Simulation summary

crystal; symmetry; case; method; remark; result
theta-Al2O3; C2/m; N on O's site next to a vacancy of Al, charge +1, spin 1/2, on the Al site with 4 O at a mean 1.77 Å and the O site with 3 Al at a mean 1.83 Å, about C1 symmetry, nucleus: O with 3 Al at 1.76 to 1.89 Å, 2.48 Å from the atom with the most spin; DFT-HSE06; -; "isotropic ¹⁷O hyperfine coupling a -4.96 MHz; axial ¹⁷O hyperfine coupling b (A∥ = a + 2b) -2.00 MHz; quadrupole coupling eQVzz/h of ¹⁷O 2.96 MHz; field-gradient asymmetry η 0.25; net spin on the atom (in its Voronoi cell) 0.009 electrons; net s spin on the atom (in its PAW sphere) 0.001 electrons"
monoclinic ZrO₂; -; pair made of silicon on the zirconium site and silicon on the zirconium site, charge +1, spin 1/2, about C1 symmetry, nucleus: O with 2 Si at 1.66 to 1.88 Å and 1 Zr at 2.37 Å, 4.26 Å from the atom with the most spin; DD-PBE0 on HSE06 geometries; -; "isotropic ¹⁷O hyperfine coupling a -2.33 MHz; axial ¹⁷O hyperfine coupling b (A∥ = a + 2b) -3.83 MHz; net spin on the atom (in its Voronoi cell) 0.020 electrons"
ordered Hf₀.₅Zr₀.₅O₂; Pc; pair made of aluminum on the hafnium site and titanium on the hafnium site, polar orthorhombic phase, Hf and Zr in alternate (001) planes, charge -2, spin 1/2, about C1 symmetry, nucleus: O with 2 Zr at 2.09 to 2.22 Å, 1 Al at 2.10 Å and 1 Ti at 2.12 Å, 2.12 Å from the atom with the most spin; DD-PBE0 on HSE06 geometries; -; "isotropic ¹⁷O hyperfine coupling a 2.35 MHz; axial ¹⁷O hyperfine coupling b (A∥ = a + 2b) -2.12 MHz; net spin on the atom (in its Voronoi cell) 0.017 electrons"
monoclinic HfO₂; P2₁/c; pair made of niobium on the hafnium site and zirconium on the hafnium site, charge -1, spin 1, about C1 symmetry, nucleus: O with 1 Zr at 1.99 Å, 1 Hf at 2.07 Å and 1 Nb at 2.12 Å, 2.12 Å from the atom with the most spin; DD-PBE0 on HSE06 geometries; -; "isotropic ¹⁷O hyperfine coupling a 3.25 MHz; axial ¹⁷O hyperfine coupling b (A∥ = a + 2b) -1.37 MHz; quadrupole coupling eQVzz/h of ¹⁷O -1.33 MHz; net spin on the atom (in its Voronoi cell) 0.072 electrons"
MgO; Fm3̄m; pair made of lithium on the magnesium site and scandium on the magnesium site, charge +1, spin 1/2, about Cs symmetry, nucleus: O with 6 Mg at 2.08 to 2.14 Å, 2.93 Å from the atom with the most spin, mean of 2 alike; PBEsol on HSE06 geometries; HSE06, which gave the structure, may spread the hole too far; "isotropic ¹⁷O hyperfine coupling a -1.14 MHz; axial ¹⁷O hyperfine coupling b (A∥ = a + 2b) -7.01 MHz; quadrupole coupling eQVzz/h of ¹⁷O -0.77 MHz; net spin on the atom (in its Voronoi cell) 0.044 electrons"
HfSiO4; I41/amd; Fe on Hf's site, charge -2, spin 2, about D2d symmetry, nucleus: O with 1 Si at 1.60 Å, 1 Hf at 2.15 Å and 1 Fe at 2.16 Å, 2.16 Å from the atom with the most spin, mean of 4 alike; r²SCAN on HSE06 geometries; in a test radical the isotropic part was over 25% off the all-electron value; "isotropic ¹⁷O hyperfine coupling a -12.2 MHz; axial ¹⁷O hyperfine coupling b (A∥ = a + 2b) -1.59 MHz"
zircon-type ZrSiO₄; -; pair made of a hydrogen interstitial and a hydrogen interstitial, charge +1, spin 1/2, about C1 symmetry, nucleus: O with 1 Si at 1.62 Å and 2 Zr at 2.22 to 2.25 Å, 2.25 Å from the atom with the most spin; PBEsol on HSE06 geometries; this charge is never the stable one; "isotropic ¹⁷O hyperfine coupling a 4.83 MHz; axial ¹⁷O hyperfine coupling b (A∥ = a + 2b) -1.27 MHz; quadrupole coupling eQVzz/h of ¹⁷O 2.68 MHz; net spin on the atom (in its Voronoi cell) 0.025 electrons"
β-Ga₂O₃; -; pair made of chlorine on the oxygen site and lithium on the gallium site, charge +1, spin 1, on the Ga site with 4 O at a mean 1.84 Å and the O site with 3 Ga at a mean 1.91 Å, about Cs symmetry, nucleus: O with 1 Li at 1.84 Å and 2 Ga at 1.89 to 1.99 Å, with the most spin, mean of 2 alike; r²SCAN on HSE06 geometries; in a test radical the isotropic part was over 25% off the all-electron value; "isotropic ¹⁷O hyperfine coupling a -50.2 MHz; axial ¹⁷O hyperfine coupling b (A∥ = a + 2b) -55.5 MHz"
wurtzite ZnO; P6₃mc; iridium on the zinc site, charge 0, spin 3/2, about C3v symmetry, nucleus: O with 4 Zn at 1.97 to 1.98 Å, 3.31 Å from the atom with the most spin; PBEsol on HSE06 geometries; -; "isotropic ¹⁷O hyperfine coupling a -1.83 MHz; axial ¹⁷O hyperfine coupling b (A∥ = a + 2b) -0.41 MHz; quadrupole coupling eQVzz/h of ¹⁷O 0.21 MHz; net spin on the atom (in its Voronoi cell) 0.009 electrons"
hexagonal La₂O₃; P3̄m1; pair made of hafnium on the lanthanum site and an oxygen vacancy defect, charge -3, spin 1, on the O site with 4 La at a mean 2.39 Å, about Cs symmetry, nucleus: O with 4 La at 2.35 to 2.48 Å, 5.91 Å from the atom with the most spin; DD-PBE0 on HSE06 geometries; the ground state is unsure; "isotropic ¹⁷O hyperfine coupling a -3.31 MHz; axial ¹⁷O hyperfine coupling b (A∥ = a + 2b) -0.30 MHz; quadrupole coupling eQVzz/h of ¹⁷O -0.67 MHz; net spin on the atom (in its Voronoi cell) 0.006 electrons"